Simulation summary

crystal  space group  theory  optical absorption per unit volume of a small spherical particle in water between 400 and 700 nm [μm²/μm³]  optical absorption per unit volume of a small spherical particle in water between 700 and 1350 nm [μm²/μm³]
cubic Ti4Sb3  I-43d  DFT (r2SCAN)  16  6.8
DyS  Fm-3m  DFT (r2SCAN)  70  1.7
orthorhombic Sr5Rh14B10  Fmmm  DFT (r2SCAN)  17  6.1
CuZnP  P3m1  DFT (r2SCAN)  9.7  6.2
monoclinic K2Tl2Te2S  C2/m  r2SCAN+rVV10  21  2.5
PtVS2  P63/mmc  DFT (r2SCAN)  13  5.9
rhombohedral InSnSe2  R-3m  r2SCAN+rVV10  9.0  8.4
tetragonal Sr2Pd4BiAs3  P-4m2  DFT (r2SCAN)  30  6.0
tetragonal Y5PdCu4  P4/mmm  DFT (r2SCAN)  31  6.0
hexagonal LaZn2Al3  P6/mmm  DFT (r2SCAN)  12  3.8
tetragonal Rh2NbGa  I4/mmm  DFT (r2SCAN)  7.9  4.0
orthorhombic MoRh2Ir  Amm2  DFT (r2SCAN)  5.4  2.7